Calculated properties

The ligand transfer F* + SOCl2 → Cl* + SOFCl, which hands Cl to a top La atom (originally bonded to 9 F) on LaF3(0001) (1.33 nm² cell) was studied in transition-state theory on RPBE//r²SCAN+rVV10 (remark: r2SCAN+rVV10 missed its lab check on barriers; a lower path may exist), where its log10 of the pseudo-first-order rate constant in s⁻¹ per free site, from the gas at 1 Torr and 150 °C equals -20.4, its log10 of the pseudo-first-order rate constant in s⁻¹ per free site, from the gas at 1 Torr and 250 °C equals -16.3 and its log10 of the pseudo-first-order rate constant in s⁻¹ per free site, from the gas at 1 Torr and 350 °C equals -13.4.
the reaction Hf(NH)Cl2* → Hf(NH)Cl* + Cl* on Hf/N-terminated HfN(100) was studied in RPBE//rev-vdW-DF2, where its ETS − EIS, with the adsorbed reactant as initial state equals 0.50 eV.
Within PBEsol on rescaled r²SCAN geometries (VASP), substitutional Sc solute on the Au site at a coherent (111) twin boundary in gold [Fm-3m] (remark: not checked against measurements) is found to have a segregation energy at the site closest to the fault plane (negative = bound) of 0.029 eV and a segregation energy at the lowest-energy site near the fault (negative = bound) of -0.007 eV.
An O atom (bonded to 1 In and 3 Ga at 1.85 to 2.29 Å) in a-InGaO (In:Ga = 1:5) (defect-free, melt-quenched sample 8) was studied in r²SCAN (remark: such values missed their lab check; a learned potential made the glass; the sign means little, as η is near 1), where its oxygen-17 quadrupolar coupling C_Q equals 3.07 MHz and its ηQ equals 0.99.
The Si-H pair (Si_{C}–H_{i}) in diamond (carbon) (total magnetic moment 0 μB for q = +1 and 1 μB for q = 0, metastable configuration at q = +1) was studied in HISS (remark: the pair isn't bound at some charges), where its ΔQ (+1/0) equals 2.54 amu^½ Å and its largest atomic displacement between the +1 and 0 charge states equals 1.17 Å.
Within r²SCAN, Cu segregant at the Σ3 (112)[1-10] STGB in bcc W (substitutional at the most open W site, one solute per 0.74 nm²) (remark: this method missed its lab check) is found to have an E_seg relative to a substitutional site in bulk W (negative if bound) of 0.10 eV.
the aqueous reaction H3PO4 + SiF3(OAl(OH)2(H2O)) → SiF3(OP(O)(OH)2) + Al(OH)3(H2O) (undissociated molecules at 1 mol/L in pure water, no explicit solvent) was studied in LC-ωPBE-D3(BJ)/SMD//B3LYP-D4 (remark: checked against only a few measurements), where its reaction free energy at 25 °C equals 52.3 kJ mol⁻¹.
Within r²SCAN, diffusion of interstitial Cd in tungsten mononitride [Pm-3m] is found to have a Bader charge of Cd in the lowest-energy configuration of 0.85 e, a Cd magnetic moment in the lowest-energy configuration of 0 Bohr magnetons, a defect relaxation volume in the ground state of 13.3 Å^3 and a shortest Cd-N distance in the lowest-energy state of 2.16 Å.
the insertion WOF4(g) + SiF2(g) → WO(SiF3)F3(g) was studied in r²SCAN-D4//ωB97X-D3(BJ) (remark: the same calculation in ωB97M-V missed its lab check on activation energies), where its enthalpy of activation at 298 K (singlet pathway, from separated reactants) equals -19.9 kJ mol⁻¹.
The Ti-Zn pair (Ti_{Ga}–Zn_{Ga}) in β-gallium(III) oxide [C2/m] (most stable configuration of each charge state) was studied in HSE (remark: the supercell may bias an open shell's anisotropy; not checked against measurements), where its E_f(strained) − E_f(unstrained) for q = +1 at EF = E_VBM, hydrostatic ΔV/V0 = -1.5% equals 88 meV, its E_f(strained) − E_f(unstrained) for q = +1 at EF = E_VBM, hydrostatic ΔV/V0 = +1.5% equals -87 meV, its formation energy at -2% (001) biaxial strain relative to the unstrained crystal, charge state +1, Fermi level at the valence band maximum equals 208 meV, its formation energy at +2% (001) biaxial strain relative to the unstrained crystal, charge state +1, Fermi level at the valence band maximum equals -154 meV, its ΔEf (q = +1, EF = E_VBM) at -1% strain under uniaxial stress along [100] equals 53 meV and its ΔEf (q = +1, EF = E_VBM) at +1% strain under uniaxial stress along [100] equals -52 meV.
the gas-phase insertion AlF3 + SiHCl → Al(SiHClF)F2 was studied in transition-state theory with Eckart tunneling on ωB97M-V//ωB97X-D3(BJ) (remark: this method missed its lab check on rates; in ωB97M-V at 300 °C it's limited by collisions, so only an upper bound; overstated, as the saddle lies below the reactants; may be far slower at low pressure), where its log₁₀ of the rate coefficient in cm³ molecule⁻¹ s⁻¹ at 100 °C in the high-pressure limit equals -9.4, its log₁₀ of the rate coefficient in cm³ molecule⁻¹ s⁻¹ at 200 °C in the high-pressure limit equals -9.4, its log₁₀ of the rate coefficient in cm³ molecule⁻¹ s⁻¹ at 300 °C in the high-pressure limit equals -9.4 and its log₁₀ of the rate coefficient in cm³ molecule⁻¹ s⁻¹ at 400 °C in the high-pressure limit equals -9.4.
O-substituted BAs (F-43m, 1.56% O occupancy on the As site, 5.7×10²⁰ cm⁻³) (neutral dopants in a periodic supercell, undoped r2SCAN lattice parameters, C2v site symmetry, without SOC) was studied in TASK on r²SCAN geometries (remark: not checked against measurements; another form is close in energy, and other methods may prefer it), where its VBM energy of the doped crystal relative to the pristine VBM, after alignment at the host cores equals -0.047 eV, its spectral weight PKm(k) of the valence band edge state equals 80 %, its VBM weight on O equals 1.3 %, its minority-minus-majority spin splitting of the valence band maximum (VBM) equals -0.014 eV, its host-core-aligned shift of the conduction band minimum (CBM) with doping equals 0.012 eV and its unfolded spectral weight of the conduction band minimum equals 65 %.